DFT results

Q: What does r2SCAN give for tetragonal Sr2CoSe4 (No. 129)?
A: The formation enthalpy is -1.29 eV atom⁻¹.

Q: What does r2SCAN+rVV10 give for triclinic BiSnGeO5 (No. 1)?
A: The volume is 12.5 Å3/atom.

Q: What does HSE06 give for monoclinic SrC2 (No. 15)?
A: The calculated direct band gap is 3.75 eV.

Q: What does G0W0 from HSE06 with spin-orbit coupling give for CaAuSb (F-43m) (start: HSE06)?
A: The G₀W₀ margin of the topological class is 0.72 eV, the signed inversion gap at the G0W0 level (negative when bands are inverted) is -0.72 eV and the lasting inversion energy from one-shot GW is -0.72 eV.

Q: What does r2SCAN+rVV10 give for triclinic MgSO3·5H2O (No. 1)?
A: The bulk modulus K is 29 GPa.

Q: What does HSE06 give for Mg5Si2O8F2 (P21/c)?
A: The calculated direct band gap is 7.02 eV.

Q: What does r2SCAN+rVV10 give for Zn3SnSe5 (C2221)?
A: The ρ is 5.31 g/cm³, the formation energy with respect to competing phases is 24 meV atom⁻¹ and the cohesive energy is 3.12 eV atom⁻¹.

Task: estimate the r2SCAN result for monoclinic WGa (No. 12).
Answer: net magnetization 0.00 μB/atom

Task: estimate the r2SCAN result for YCo4Al8 (I4/mmm).
Answer: formation enthalpy -0.46 eV atom⁻¹

Task: estimate the r2SCAN result for the (110) surface of Mn2Ru2Al (I4/mmm).
Answer: surface energy per unit area 2.23 J/m2

Task: estimate the r2SCAN+U result for tetragonal MnMoO4 (No. 109).
Answer: maximum spin polarization of the current over all directions 0.00 %, largest altermagnetic splitting between spin-up and spin-down bands 0.00 eV, average altermagnetic (AM) splitting of opposite-spin bands 0.000 eV and E(lowest non-altermagnetic order) − E(lowest altermagnetic order) -99.1 meV per magnetic atom

Q: What does r2SCAN+U give for tetragonal MnO (No. 136) (remark: not an altermagnet)?
A: The maximum spin polarization of the current over all directions is 0.00 %, the largest altermagnetic splitting between spin-up and spin-down bands is 0.00 eV and the average altermagnetic (AM) splitting of opposite-spin bands is 0.000 eV.

Task: estimate the r2SCAN+U result for orthorhombic CsVF5 (No. 62).
Answer: largest local moment 0.76 Bohr magnetons, saturation magnetization 0.00 T and energy advantage of parallel spin alignment over the best alternative arrangement -9 meV per magnetic atom

Q: What does r2SCAN+U give for MnFeF5 (Immm)?
A: The largest local moment is 4.12 Bohr magnetons, the saturation magnetization is 0.00 T and the energy advantage of parallel spin alignment over the best alternative arrangement is -91 meV per magnetic atom.

Q: What does r2SCAN give for hexagonal ZnZrN2 (No. 186)?
A: The formation enthalpy is -1.12 eV atom⁻¹.

Q: What does r2SCAN give for orthorhombic Sr2Mg3O5 (No. 47)?
A: The formation enthalpy is -2.90 eV atom⁻¹.

Q: What does r2SCAN give for tetragonal La2Dy2Mg2InAl (No. 115)?
A: The ρ is 5.94 g/cm³ and the N(E_F) is 0.667 per eV per atom.

Task: estimate the HSE06 result for trigonal AlSnF7 (No. 152).
Answer: calculated energy gap 7.18 eV

Q: What does r2SCAN give for orthorhombic TiSi3 (No. 51)?
A: The ρ is 3.52 g/cm³, the formation energy with respect to competing phases is 56 meV atom⁻¹, the cohesive energy is 5.03 eV atom⁻¹ and the N(E_F) is 0.23 per eV per atom.

Q: What does G0W0 with spin-orbit coupling give for monoclinic Be3Al6GeSi2N12 (No. 7)?
A: The calculated energy gap is 6.64 eV.

Q: What does HSEsol give for cubic CsK6NaGe6Si2 (No. 205)?
A: The calculated direct band gap is 2.18 eV and the ρ is 2.84 g/cm³.

Task: estimate the r2SCAN result for hexagonal Mg2PtAs (No. 194).
Answer: volume 18.0 Å3/atom

Q: What does r2SCAN give for hexagonal TiMnP (No. 189)?
A: The volume is 12.8 Å3/atom.

Task: estimate the r2SCAN+U result for monoclinic MnVO4 (No. 8).
Answer: ρ 4.45 g/cm³